DFT results

When MoSSe bilayer in the midpoint stacking of AbA BcB and AbA CaC, layers S-Mo-Se (lower) and Se-Mo-S (upper) counted from the bottom (with -2% biaxial strain applied, stacking notation starts at the bottom, capitals mark anions) is calculated with LDA (remark: not checked against measurements), the energy measured from that of the AbA BcB registry is 15.38 meV per unit cell and the van der Waals gap (distance between facing atomic planes) is 3.288 Å.
We ran harmonic transition-state theory on RPBE//rev-vdW-DF2 on cyclo[CH₂CH₂CHCHCH₂CHCHCH]* → cyclo[CCH₂CH₂CHCHCHCH₂CH]* + H* on Ir(100) and found that its log10 of the rate constant of the forward reaction in s⁻¹ at 200 °C is 6.7, its log10 of the rate constant of the forward reaction in s⁻¹ at 300 °C is 7.8, its log10 of the rate constant of the forward reaction in s⁻¹ at 400 °C is 8.6 and its log10 of the reverse rate constant in s⁻¹ at 300 °C, per site at unit coverages is 5.8.